When RbTlAu₂I₄ (P2/m) is calculated with r2SCAN+rVV10, the net magnetic moment μ is 0.0 Bohr magnetons per atom.
We ran DFT-r2SCAN on KRh₆Ge₄ (P6̄m2) and found that its net magnetic moment μ is 0.0 Bohr magnetons per atom.